Simulation summary

## strontium pyroniobate (010)/Si3Ge(112) [diamond structure (110)] stack
r2SCAN+rVV10 results
work of separation (WoS): 1.32 J m⁻²
minimum atom–atom distance between film and substrate: 1.71 Å
interfacial dipole shift: -2.45 eV

## VCrSi4 (P2), (22-1) surface
r2SCAN results
surface energy: 2.0 J m⁻²

## tin disulfide/zirconium nitride chloride heterobilayer
r2SCAN+rVV10 with HSE06 band edges results
remark: this method failed a lab check: barrier for holes
valence band offset of the bottom layer with respect to the top layer: -0.00552 eV

## zirconium disulfide (0001)/gadolinium niobate (22-1) heterojunction
r2SCAN+rVV10 with HSE06 band edges results
remark: 4f levels left out
valence band offset of the film with respect to the substrate: 1.52 eV
conduction band offset of the film with respect to the substrate: -2.00 eV

## HfSSe/hafnium diselenide heterobilayer
r2SCAN+rVV10 results
binding energy between the layers: 13.9 meV Å⁻²
interlayer spacing: 3.45 Å
dipole-induced potential step at the interface: 0.00134 eV

## In0.25Ga0.75As0.1875Sb0.8125/InGaSb (In fraction 0.25) interface grown on GaSb(001)
HSE06 with spin–orbit coupling results
conduction band offset of the second layer with respect to the first layer: 0.187 eV
valence band offset of the first layer with respect to the second layer: -0.123 eV
calculated band gap of the first layer: 0.335 eV
calculated band gap of the second layer: 0.400 eV

## digallium pentatelluride (121)/gallium arsenide (100) heterojunction, lattice match 4
r2SCAN+rVV10 with HSE06 band edges results
valence band offset of the film with respect to the substrate: -0.466 eV
conduction band offset of the film with respect to the substrate: -0.277 eV

## niobium pentoxide (111)/barium hexafluoronickelate(IV) (10-10) heterojunction
r2SCAN+rVV10 with HSE06 band edges results
valence band offset of the film with respect to the substrate: 2.49 eV
conduction band offset of the film with respect to the substrate: 2.61 eV